1. the reaction CH3CH(CH3)OH* → CH3CH(CH3)O* + H* on Mo(110) precovered with 5.3 Br per nm², 1.12 nm² cell: optB88-vdW//rev-vdW-DF2 (remark: the same calculation in rev-vdW-DF2 missed its lab check on clean surfaces' barriers) change in apparent activation energy relative to the clean surface, both measured from the gas phase 0.41 eV
2. reaction MoOCl4* → MoOCl3* + Cl* on Si-terminated tetragonal MoSi2(112) precovered with 6.5 CH3 per nm², surface cell area 1.24 nm²: r2SCAN+rVV10//rev-vdW-DF2 (remark: the same calculation in rev-vdW-DF2 missed its lab check on clean surfaces' barriers; the layer has a lower arrangement that the search missed; the barrier may be too high, as the path starts above the reactants' lowest state; the surface itself rearranges; the layer rearranges into a higher form than its reference, and a lower one may exist; may include a further rebuilding of the surface) change in apparent activation energy relative to the clean surface, both measured from the gas phase 1.93 eV